First-principles data

Within HSE06, Ti2TaNbNi2Al10 in I4/mmm, No. 139 is found to have a calculated bandgap energy of 0.00 eV.
Within r2SCAN+rVV10, C6H18Cr2N12 in R-3, No. 148 (at 2 GPa) is found to have a calculated bandgap energy of 2.65 eV.
SrYMg4Pt2 in Amm2, No. 38 (under uniaxial strain of +2% in the [100] direction) was studied in HSE06, where its calculated bandgap energy equals 0.00 eV.
SnGe4Si7 in P3m1, No. 156 was studied in rSCAN (remark: doubtful: so small a gap may close between the k-points), where its calculated bandgap energy equals 0.03 eV.
GaPbBi2 in Fm-3m, No. 225 (lattice parameters set to GaSnBi2 values) was studied in HSE06, where its calculated bandgap energy equals 0.00 eV.
GeH3Cl in Cmc21 (at 4 GPa) was studied in DD-r2SCANH, where its calculated bandgap energy equals 7.14 eV.
Within WC, Nb2Cu in P63/mmc (at 10 GPa) is found to have a calculated bandgap energy of 0.00 eV.
Ba2ZrGeO6 in P4/mmm, No. 123 (P4/mmm-type order, 67% pairs of dissimilar atoms) was studied in PBEsol, where its calculated bandgap energy equals 2.70 eV.
Within WC, Ga2Al4AsSb5 in P3m1 is found to have a calculated bandgap energy of 0.18 eV.
Sr2LiAuIn4 in Amm2, No. 38 was studied in HSEsol+SOC, where its calculated bandgap energy equals 0.00 eV.
Within HSE06, Pt4CoNi in P4/nmm, No. 129 is found to have a calculated bandgap energy of 0.00 eV.
Within r2SCAN+rVV10+SOC, C14H24Sn2 in C2/m, No. 12 (lattice parameters set to C14H24Ge2 values) is found to have a calculated bandgap energy of 4.70 eV.